{"compound": "CuIn3Sb2Te2", "space_group": "P-4m2", "method": "HSE06 with spin-orbit coupling", "HSE06+SOC band gap [eV]": 0.24, "HSE06 valence-band split-off gap Δso [eV]": 0.723, "VBM spin splitting (HSE06) [meV]": 1, "linear spin-splitting coefficient at the valence band maximum (HSE06) [eV Å]": 0.49, "Rashba contribution to the spin texture at the valence band edge (HSE06) [%]": 0.00, "spin splitting at the bottom of the conduction band with the HSE06 hybrid functional [meV]": 0.000}